With EAM (force field), we obtain for Fe2Pt3Pd3 (P4mm) (+1.6% biaxial strain in the (001) plane) a mean atomic volume of 14.0 Å^3/atom.
With DFT (LDA), we obtain for a nanosheet of ordered ZnSe0.75Te0.25 (remark: doubtful) an electron affinity (EA) of 3.96 eV.